Calculated properties

formula  space group  system  functional  remark  result
Ir  Fm-3m, cubic  strained along the (100) plane normal, no lateral cell relaxation  r2SCAN  not checked against measurements; approximate; only a few wavevectors were tested  Cauchy stress at the first lattice instability (soft-phonon type) 49.1 GPa; tensile engineering strain at first instability 11.7 %
F on O's site in amorphous In-Ga-Zn oxide (In:Ga:Zn = 3:1:1)  -  at an O site originally bonded to Ga at 1.83 Å, In at 2.07 Å, In at 2.20 Å, Fermi level at the conduction band minimum, against ½F2 and ½O2  HSE06  a learned potential made the glass; not checked against measurements; one site in one model  energy of formation for charge state +1 -1.12 eV